First-principles data

Task: estimate the r2SCAN result for an O atom (bonded to 2 In and 2 Zn; 3.69 Å from the defect) at an O vacancy holding one H (charge +1; as H on metal; the missing O was bonded to 2 In and 1 Ga; nearest metals Ga at 1.9 Å, In at 2.4 Å, In at 2.9 Å, Zn at 3.3 Å and Zn at 4.0 Å) in amorphous InGaZnO4 of low density (4.75 g/cm³) (remark: such values missed their lab check; a learned potential made the glass).
Answer: C_Q (e²qQ/h) of ¹⁷O -2.62 MHz and asymmetry ηQ of the quadrupole coupling tensor 0.82

Task: estimate the HSE06 on r2SCAN geometries result for an O atom (bonded to 3 In and 1 Ga; 2.42 Å from the defect) at an O vacancy (charge +2; the missing O was bonded to 3 In; nearest metals In at 2.1 Å, In at 2.2 Å, In at 2.3 Å, In at 3.2 Å and In at 3.3 Å) in amorphous In-Ga-Zn oxide (In:Ga:Zn = 3:1:1) (remark: such values missed their lab check; a learned potential made the glass).
Answer: C_Q (e²qQ/h) of ¹⁷O -3.55 MHz

Task: estimate the r2SCAN result for an O atom (bonded to 3 In and 1 Zn; 3.14 Å from the defect) at interstitial H (charge +1; as a hydroxyl; nearest metals Zn at 2.4 Å, In at 2.6 Å, Zn at 2.6 Å, Ga at 2.7 Å and In at 2.8 Å) in amorphous In-Ga-Zn oxide (In:Ga:Zn = 2:1:1) (remark: such values missed their lab check; a learned potential made the glass; includes a lasting rearrangement of the glass).
Answer: C_Q (e²qQ/h) of ¹⁷O -2.27 MHz and asymmetry ηQ of the quadrupole coupling tensor 0.81

Q: What does r2SCAN give for an O atom (bonded to 1 In and 2 Ga at 1.85 to 2.05 Å) in amorphous In-Ga-Zn-O (In:Ga:Zn = 2:2:1) (defect-free quenched configuration #8) (remark: such values missed their lab check; a learned potential made the glass)?
A: The C_Q (e²qQ/h) of ¹⁷O is 4.72 MHz and the asymmetry ηQ of the quadrupole coupling tensor is 0.23.

Task: estimate the HSE06 on r2SCAN geometries result for an O atom (bonded to 2 In and 2 Zn; 3.25 Å from the defect) at interstitial H (charge -1; as H on metal; nearest metals Zn at 1.7 Å, In at 2.1 Å, Zn at 2.3 Å, Ga at 2.6 Å and In at 3.2 Å) in amorphous In-Ga-Zn-O (In:Ga:Zn = 1:1:2) (remark: such values missed their lab check; a learned potential made the glass; usually not the lowest form at this charge).
Answer: C_Q (e²qQ/h) of ¹⁷O -3.83 MHz

Task: estimate the r2SCAN with semicore states result for an O atom (bonded to 1 In and 2 Zn at 1.86 to 2.08 Å) in amorphous In-Ga-Zn-O (In:Ga:Zn = 1:1:4) (defect-free quenched configuration #4) (remark: such values missed their lab check; a learned potential made the glass).
Answer: C_Q (e²qQ/h) of ¹⁷O 4.74 MHz

Task: estimate the LAK on r2SCAN geometries result for an O atom (bonded to 3 In and 1 Zn at 2.07 to 2.29 Å) in amorphous In-Ga-Zn-O (In:Ga:Zn = 5:1:3) (defect-free quenched configuration #2) (remark: such values missed their lab check; a learned potential made the glass).
Answer: C_Q (e²qQ/h) of ¹⁷O 2.28 MHz

Q: What does r2SCAN with semicore states give for an O atom (bonded to 2 In, 1 Ga and 1 Zn at 1.92 to 2.53 Å) in amorphous In-Ga-Zn-O (In:Ga:Zn = 4:1:1) (defect-free quenched configuration #4) (remark: such values missed their lab check; a learned potential made the glass)?
A: The C_Q (e²qQ/h) of ¹⁷O is 2.94 MHz.

Task: estimate the r2SCAN result for an O atom (bonded to 2 In and 2 Zn; 2.51 Å from the defect) at an O vacancy holding one H (charge -1; as H on metal; the missing O was bonded to 3 In and 1 Zn; nearest metals Zn at 1.7 Å, In at 2.1 Å, In at 2.4 Å, In at 2.5 Å and In at 3.5 Å) in amorphous In-Ga-Zn-O (In:Ga:Zn = 3:1:2) (remark: such values missed their lab check; a learned potential made the glass; it may ionize in a larger cell; metals trap two of the electrons, and in HSE06 such forms are almost never as stable as charge +1).
Answer: C_Q (e²qQ/h) of ¹⁷O -1.68 MHz and asymmetry ηQ of the quadrupole coupling tensor 0.35

Q: What does HSE06 on r2SCAN geometries give for an O atom (bonded to 3 In; to 4 In without the defect; 2.87 Å from the defect) at interstitial H (charge -1; as a hydroxyl; nearest metals Ga at 2.5 Å, In at 2.6 Å, In at 2.9 Å, Ga at 3.0 Å and In at 3.1 Å) in amorphous In-Ga oxide (In:Ga = 3:1) (remark: such values missed their lab check; a learned potential made the glass; metals trap two of the electrons, and in HSE06 such forms are almost never as stable as charge +1)?
A: The C_Q (e²qQ/h) of ¹⁷O is 4.89 MHz.

Q: What does HSE06 on r2SCAN geometries give for an O atom (bonded to 1 Ga and 3 Zn at 1.85 to 2.08 Å) in gallium zinc oxide (amorphous, 5 Ga per 1 Zn) (defect-free quenched configuration #1) (remark: such values missed their lab check; a learned potential made the glass)?
A: The C_Q (e²qQ/h) of ¹⁷O is 2.91 MHz.

Q: What does HSE06 on r2SCAN geometries give for an O atom (bonded to 3 In and 1 Zn; 3.12 Å from the defect) at an O vacancy (charge 0; the missing O was bonded to 3 In; nearest metals In at 1.9 Å, In at 2.5 Å, In at 2.5 Å, In at 3.1 Å and In at 3.3 Å) in indium zinc oxide (amorphous, 5 In per 1 Zn) (remark: such values missed their lab check; a learned potential made the glass; it may ionize in a larger cell)?
A: The C_Q (e²qQ/h) of ¹⁷O is 1.16 MHz.